Au by WC => density of states N(E) averaged over approximately EF ± 0.4 eV 0.311 states/eV per atom, polarization-averaged intraband plasma energy 9.016 eV, bulk resistivity × MFP, directional mean 8.437 10⁻¹⁶ Ω m² [experiment: plasma energy 9 eV (Drude, interband term separate)]
Ni2GaBi(100) surface (space group No. 31), 8.1 Å slab by PBE => density of states N(E) averaged over approximately EF ± 0.2 eV 0.684 states/eV per atom
Ga3PAs2 (space group P3m1), (11-20) surface, 5.9 Å film by PET-OMat-S (machine-learned potential) => surface energy 0.63 J m-2
ferroelectric orthorhombic HfO2 by PBE (remark: doubtful: it includes the strain energy of another functional's geometry) => formation energy per atom -3.42 eV/atom [experiment: HfO2 (monoclinic, P21/c): formation enthalpy -1144.7 kJ/mol (298 K)]
ordered Al0.5Ga0.5As(010) surface (space group No. 8), 7.9 Å slab by HSE06@PBE => computed minimum direct band gap 2.339 eV
ordered Sn0.5Si0.5O2(010) surface (space group No. 65), 6.4 Å slab by PBE (remark: doubtful: it includes the strain energy of another functional's geometry) => surface energy 0.88 J m-2
AlAsO4 (space group No. 82) by PBEsol => a 5.108 Å, c-axis lattice parameter 7.561 Å, mass per unit volume 2.793 g/cm^3, average nearest-neighbor distance ⟨dNN⟩ 1.711 Å, As–neighbour distance averaged over the 4 closest atoms 1.700 Å [experiment: AlAsO4 (alarsite, P3121): density 3.32 g/cm³]
In2Al3PAs4 (space group Imm2), (010) surface, 4.1 Å film by PBE => E_vac − E_VBM 5.13 eV
C11b WSi2, neutral W monovacancy, 27-atom supercell, Si-rich conditions by PBEsol => formation enthalpy 2.05 eV
wurtzite InSb(11-20) surface, 4.6 Å slab by PBEsol => average nearest-neighbor distance ⟨dNN⟩ 2.777 Å, slab thickness between the outermost nuclei 2.920 Å, closest atom–atom distance 2.777 Å
vacancy-ordered double perovskite Rb2SnBr6(111) surface (space group No. 225), 19.1 Å slab by PBEsol => CBM depth below vacuum 4.92 eV
Bi8O8TeSe3 (space group No. 12) by PBEsol (remark: doubtful: the gap is so narrow that the bands may be inverted) => average electron effective mass 0.15 mₑ
ordered Ga0.5Al0.5N (space group No. 156) by PET-OMAD-S (machine-learned potential) => volume per atom 10.9 Å^3/atom
MnReSb8 (space group No. 1) by PBEsol => mass per unit volume 7.884 g/cm^3, average nearest-neighbor distance ⟨dNN⟩ 2.600 Å, a 6.315 Å, b-axis lattice constant 7.031 Å, c-axis lattice parameter 7.061 Å, Re–neighbour distance averaged over the 6 closest atoms 2.655 Å
Na2IrO3 (space group C2/m) by MS2 (remark: doubtful: it includes the strain energy of another functional's geometry) => formation energy per atom -1.28 eV/atom
Cs3SnPb2I9 (space group No. 164) by r2SCAN => hole eff. mass (directional harmonic avg.) 0.116 mₑ
ordered In0.5Ga0.5Te(11-20) surface (space group No. 166), 6.4 Å slab by vdW-DF-cx => surface energy 0.49 J m-2
HfTi3N4 (space group Cmmm) by PBE => density of states N(E) averaged over approximately EF ± 0.4 eV 0.410 states/eV per atom
β-Si3N4(0001) surface, 4.4 Å slab by PBE+D3 => computed bandgap energy 1.20 eV [experiment: bulk Si3N4 (amorphous): band gap 5.0 eV (stoichiometric)]
FePd (space group No. 194) by PBE => computed bandgap energy 0.00 eV
CdTeMoO6 (space group P-421m), sheet, 1 layer by HSE06@PBE => CBM depth below vacuum 4.33 eV
half-Heusler TiCoSb(110) surface (space group No. 216), 12.5 Å slab by PBE => computed minimum direct band gap 0.266 eV
Ti2SiO6 (space group No. 5) by PBEsol => formation energy per atom -2.98 eV/atom
Cd3S2Se (space group No. 156), As substitutional on Se (site 1 of 2), site fraction 1/6 by r2SCAN => computed largest eigenvalue gap in the neighborhood of the Fermi level 0.870 eV, computed HOMO-LUMO gap 0.000 eV